First-principles data

Pt2CuZn8 (#71) was studied in r2SCAN meta-GGA, where its nearest neighbours (Cu–Zn) equals 2.51 Å, its nearest neighbours (Pt–Zn) equals 2.58 Å and its nearest neighbours (Zn–Zn) equals 2.60 Å.